Computed values

amorphous InGaZnO4 of low density (5.53 g/cm³), Zn atom (bonded to 4 O at 1.95 to 2.02 Å), defect-free, quenched sample 7; r²SCAN (remark: such values missed their lab check; a learned potential made the glass); quadrupole coupling C_Q of ⁶⁷Zn 27.2 MHz; field-gradient asymmetry η 0.53